Computed values

compound, symmetry, case, functional, remark, result
CuScSeS, "C2/m, monoclinic", -, r²SCAN, -, "constant-volume specific heat (Cv, 298 K) 0.422 kJ/(kg K)"
As2TeSe2, "C2/m, monoclinic", -, r2SCAN + spin-orbit coupling, "The undoped crystal's own electrons and holes change the coefficient by 10 μV/K or more up to 10¹⁸ per cm³ at 600 K and up to 10¹⁹ at 900 K, and the second set's often at heavier doping and lower temperature too. Those values, of which some even have their sign reversed, hang on the gap, and on giving electrons and holes the same relaxation time. r2SCAN usually makes a gap too narrow. HSE06 gives these bands a gap of 0.91 eV", "undoped electrical conductivity over relaxation time along the best-conducting direction at 600 K 0.025 ×10¹⁸ per Ω m s; undoped electrical conductivity over relaxation time along the best-conducting direction at 900 K 0.41 ×10¹⁸ per Ω m s; undoped electrical conductivity over relaxation time along the second principal axis at 600 K 0.014 ×10¹⁸ per Ω m s; undoped electrical conductivity over relaxation time along the second principal axis at 900 K 0.21 ×10¹⁸ per Ω m s; undoped electrical conductivity normalised by relaxation time τ (third principal axis, 600 K) 0.0033 ×10¹⁸ per Ω m s; undoped electrical conductivity normalised by relaxation time τ (third principal axis, 900 K) 0.072 ×10¹⁸ per Ω m s"
orthorhombic Y2Mo3O12, "Pbcn, orthorhombic", -, r²SCAN, -, vibrational free energy at 50 K 68 meV atom⁻¹; vibrational free energy at 100 K 64 meV atom⁻¹; vibrational free energy at 200 K 51 meV atom⁻¹; vibrational free energy at 298 K 29 meV atom⁻¹; vibrational free energy at 600 K -73 meV atom⁻¹; vibrational free energy at 1000 K -263 meV atom⁻¹
Aurivillius-phase BaBi2Ta2O9, "I4/mmm, tetragonal", electron transport, HSE06 + spin-orbit coupling, -, "Seebeck coefficient (1e+18 cm⁻³ doping, 900 K) -667 μV/K; Seebeck coefficient (1e+19 cm⁻³ doping, 900 K) -469 μV/K; Seebeck coefficient (1e+20 cm⁻³ doping, 900 K) -272 μV/K; Seebeck coefficient (1e+21 cm⁻³ doping, 900 K) -87 μV/K"